Formula, Case, Method, Remark, Valence band maximum relative to the vacuum above [eV], Conduction band minimum relative to the vacuum above [eV]
MoSSe monolayer stacked on a MoSe2 monolayer in the AbA BaB configuration with its S-Mo-Se planes running upward, "sites lettered from the bottom, anions in capitals, strained to a common lattice", LDA, not checked against measurements, -4.784, -3.918